DFT results

Compound	System	Functional	Remark	Dissociation energy at 0 K [eV]
gas-phase dissociation AlCpH⁻ (rearranged) → AlH⁻ + Cp	-	ωB97M-V//ωB97X-D3(BJ)	not checked against measurements	3.17
gas-phase dissociation Sn(SiMe3)Cl3⁻ → SnCl3⁻ + SiMe3	-	ωB97M-V//ωB97X-D3(BJ)	not checked against measurements	0.66
the gas-phase dissociation WO2(OH)(OtBu)⁺ → WO2(OH)⁺ + OtBu	-	ωB97M-V//ωB97X-D3(BJ)	not checked against measurements	4.09
gas-phase dissociation CH3CCl3⁻ (in loosely held pieces) → CCl3 + CH3⁻	parent molecule: 1,1,1-trichloroethane	ωB97M-V//ωB97X-D3(BJ)	not checked against measurements	4.46